Computed values

Compound	Space group	Case	Functional	Remark	net magnetization [μ_B/atom]
NaFe4Sb12	Im-3	-	DFT-r2SCAN	-	0.18
Ru3HgC	Pm-3m	-3% uniaxial strain along [110]	DFT-r2SCAN	doubtful	0.43